Computed values

compound & space group & case & functional & remark & result \\
\hline
Mg2AuIn & P4/mmm & - & PET-OMAD-S (machine-learned potential) & - & bulk modulus B_0 64 GPa \\
Cu3PtGa4 & P4/mmm & - & PET-OMat-S (machine-learned potential) & without LO-TO splitting & top zone-centre optical mode 186 cm-1 \\
Li2TlPO4 & I-42m & - & DFT (LDA) & - & orientationally averaged electronic relative permittivity ε_r,∞ 3.689; orientationally averaged refractive index in the long-wavelength limit 1.921; refractive index difference n_e − n_o -0.019 \\
K2NiF4-type dicalcium silicate & I4/mmm, no. 139 & - & DFT-PBEsol & - & static dielectric constant κ 16.1 \\
Mg5InAl & P4/mmm & - & SCAN+rVV10 & doubtful: the k-mesh, or the interpolation on it, may be too coarse & DOS within ~0.2 eV of E_F 0.322 states/eV per atom \\
Zr2CoNi & P21/m & -1% biaxial strain in the (001) plane & MACE-MPA-0 (machine-learned potential) & - & minimum optical phonon frequency ω_min at the Γ point (imaginary modes negative) 73.57 cm-1 \\
TlCuAgInCl6 & R3 & - & DFT-r2SCAN & doubtful & harmonic mean of the directional hole effective masses 2.695 m_0 \\
Ag2Ga2STe3 & C2, no. 5 & at 4.5 GPa & PET-MAD-S 1.6 (machine-learned potential) & - & mean atomic volume 25.6 Å³ per atom \\